HSE06 hybrid DFT predicts that an As dangling bond backed by one each of Al, Ga and In, with an S atom added, near the interface of Al$_{2}$O$_{3}$ on As-terminated In$_{0.5}$Ga$_{0.5}$As(001) (0.8 Å inside In$_{0.5}$Ga$_{0.5}$As from interface 2, where its bottom As-terminated (001) surface meets Al$_{2}$O$_{3}$) (remark: one site in one model; one charge is only metastable; a lower structure may be missing; the passivant also bonds to other atoms; this method missed its lab check) has a (+1/0) charge transition level above the VBM of In$_{0.5}$Ga$_{0.5}$As of -0.09 eV.